Calculated properties

[r2SCAN] MgAl2O4 spinel (space group Fd-3m), interstitial W: minimum W–O interatomic distance in charge state +4 = 1.95 angstrom, minimum W–O interatomic distance in charge state +3 = 2.06 angstrom, minimum W–O interatomic distance in charge state +2 = 2.12 angstrom, minimum W–O interatomic distance in charge state +1 = 1.85 angstrom, minimum W–O interatomic distance in charge state 0 = 1.83 angstrom, minimum W–O interatomic distance in charge state -1 = 1.90 angstrom